1. NV (charge state −1, cap = 2 × Ge, back = C) in zinc-blende SiC with strain components (−2%, −2%, +0.5%): VASP (PBE, k-mesh) zero-phonon line 0.9910 eV, radiative lifetime 99.3 ns, Stark dipole along z 1.06 D
2. ClV⁺ center in 3C-SiC under (−1, −1, −1)% strain: VASP (PBE, k-mesh) zero-phonon line 0.8268 eV, Huang-Rhys factor S 2.78, Stark dipole along z -1.38 D
3. hBN with C on B(-1,0) B(-1,1) B(0,0) B(0,1) N(-1,-1) N(-1,0) N(0,-1) N(0,0) at (+2, +2)% strain: our DFT code (PBE) zero-phonon line 1.682 eV, radiative lifetime 6.82 ns, Stark dipole 8.36 D, triplet above the ground state 1.43 eV